Calculated properties

| crystal | case | functional | remark | M_tot (spin) for charge state -1 [μB] | nearest-neighbor distance of the F atom, to Al, charge state -1 [Å] | q_IAO(F), charge state -1 [e] |
|---|---|---|---|---|---|---|
| an O vacancy with added F near the interface of Al2O3 on GaN(0001) | 1.1 Å into the amorphous Al2O3 from interface 1, the Ga face, (0001), of GaN against Al2O3 | hybrid DFT (HSE06) | one site in one model; its depth differs with its charge | 0.00 | 1.817 | -0.48 |